DFT results

DFT-PBEsol run on Al2Ga2Eu (I4/mmm, tetragonal), neutral Al vacancy defect (VAl), 25-atom cell finished: average outward movement of the atoms coordinating the defect site = -0.330 angstrom, displacement d_max of the most displaced host atom = 0.342 angstrom
SG4 run on WRh2 (I41/amd), (001) surface, 22.9 Å film (remark: doubtful: it includes the strain energy of another functional's geometry) finished: E_surf = 3.6 J m⁻²
BEEF-vdW run on CuCo6Pd (Amm2) finished: near-Fermi-level density of states (DOS, window half-width ≈ 0.4 eV) = 0.953 states/eV per atom, spin polarisation near the Fermi level = -70.69 %, maximum local spin moment = 1.741 Bohr magnetons
DFT-PBEsol run on Ga3In2P2As3 (Cm, monoclinic), Ge substituting for In (GeIn) (next to 3 As and 1 P), 1 in 6 (remark: doubtful) finished: substitution energy E_sub = 0.7 eV
DFT (r2SCAN) run on Ga8P5As3 (P1, triclinic), neutral P vacancy defect (VP) (site 5 of 5), 32-atom cell finished: average outward movement of the atoms coordinating the defect site = -0.123 angstrom, displacement d_max of the most displaced host atom = 0.486 angstrom
AM05 run on Ti2CdMgN4 (Pc, monoclinic) (remark: doubtful: it includes the strain energy of another functional's geometry) finished: alloy formation enthalpy from the Pna21 parent compounds CdTiN2 and MgTiN2 = 21.79 meV/atom
r2SCAN+rVV10 run on NaFr2AsBr6 (Fm-3m, cubic), Ti substituting for As (TiAs), 1 in 4 finished: net spin magnetic moment per cell = 1 Bohr magnetons, maximum local spin moment = 0.935 Bohr magnetons
DFT-PBEsol run on (010) InPt2Sr2 surface (C2/c, monoclinic), 5.9 Å film finished: E_surf = 1.0 J m⁻²
TM run on Ru2B3 (P6_3/mmc, hexagonal), Cl substituting for B (ClB) (6-fold site), 1 in 24 (remark: doubtful: it includes the strain energy of another functional's geometry) finished: substitution energy E_sub = 5.9 eV
MACE-MPA-0 (machine-learned potential) run on Al2Ni3PdZr2 (P3m1, trigonal), Ge substituting for Al (GeAl) (next to 3 Ni and 3 Pd), 1 in 8 finished: substitution energy E_sub = 0.1 eV
DFT-PBEsol run on LiBa3Ta2O9 (P-3m1), neutral Ba vacancy (site 1 of 2), 30-atom cell finished: near-Fermi-level density of states (DOS, window half-width ≈ 0.4 eV) = 0.794 states/eV per atom
DFT (r2SCAN) run on NiFe8Y2La (R3m, rhombohedral) finished: total magnetic moment per atom = 1.5 Bohr magnetons per atom
DFT-PBEsol run on Ga2Fe3, thin (10-11)-oriented layer, about 8 Å thick, with Ru for the outermost Fe finished: WF = 4.7 eV
DFT (r2SCAN) run on NbWSi3C5 (P3m1), neutral C-on-Si antisite (site 2 of 3), 40-atom cell, from the pure elements finished: E_f = 4.6 eV
PET-MAD-S 1.6 (machine-learned potential) run on PtTi2Si2 (P4/mbm, tetragonal) finished: lowest q = 0 optical phonon frequency ν_opt (minus sign if imaginary) = 70.98 1/cm
PET-OMat-S (machine-learned potential) run on Fe13Ge3 (Pm-3m), Sb substituting for Ge, 1 in 6 finished: substitution energy E_sub = 0.9 eV